Calculated properties

r²SCAN+D3(BJ) gives GeSi3C4 (Pmm2, orthorhombic) a heat of formation of -0.2 eV/atom.
PET-OMat-S (machine-learned potential) predicts that MnRu2Co (Imm2) has a heat of formation of 0.2 eV/atom.